a free-standing (100) film of 6 cation layers cut from monoclinic (P21/c) ZrO2, with 1 × (O replaced by 2 Cl) on each face per 28 Å² cell by one-shot HSE06 on r2SCAN+rVV10 orbitals and geometries (remark: not checked against measurements) -> specific surface energy (mean of both faces, relative to the crystal and free HCl and H2O at 0 K) 0.90 J m⁻², ΔE vs. bulk m-phase (P21/c) and free HCl and H2O at 0 K 258.4 meV per cation, substitution energy per O replaced with 2 Cl, relative to the clean slab, with HCl as reactant and H2O as by-product (negative if exothermic) -1.261 eV, ionization energy shift with respect to the bare film (referenced to the bulk band edge, average of both faces) 1.13 eV
freestanding (-101)-oriented monoclinic HfO2 (P21/c) thin film with a thickness of 10 cation layers, adsorbate-free by PBEsol on r2SCAN+rVV10 geometries (remark: not checked against measurements) -> specific surface energy (mean of both faces) 1.50 J m⁻², E_rel (reference: bulk monoclinic P21/c) 323.7 meV per cation, magnitude of the vacuum-level offset between the two faces 0.01 eV
vacuum-separated Hf0.5Zr0.5O2 (011) slab containing 8 cation planes and constructed from the non-centrosymmetric orthorhombic structure (space group Pca2_1), polar axis along c, alternating Hf and Zr planes, 1 OH⁻ adsorbed on the positive surface and 1 H⁺ on the negative surface per 37 Å² cell by LDA on r2SCAN+rVV10 geometries (remark: not checked against measurements) -> specific surface energy (mean of both faces, relative to the crystal and free H2O at 0 K) 1.25 J m⁻², energy with respect to the bulk monoclinic (P21/c) phase and isolated H2O at 0 K 408.2 meV per cation, relative energy of the parent bulk polymorph, referenced to bulk monoclinic P21/c 43.3 meV per cation